Simulation summary

Sr₂HfTiO₆ (P2₁/c), (011) facet by r²SCAN -> surface energy per unit area 1.25 J/m2
LiGdSi2N4 (I-4) by r²SCAN (remark: the magnetic order is undecided) -> maximum local magnetic moment 6.88 μB, spontaneous magnetization 0.91 T, ferromagnetic stabilization energy relative to the lowest competing magnetic order 0.0 meV per magnetic atom
3R-copper indium oxide by HSE06 -> computed Eg 1.71 eV
Tm₈Co₃Pt₂₁ (I4/mmm) by r²SCAN (remark: 4f moments left out; the magnetic order is undecided) -> maximum local magnetic moment 1.96 μB, spontaneous magnetization 0.13 T, abs((N_↑ − N_↓)/(N_↑ + N_↓)) at EF 11 %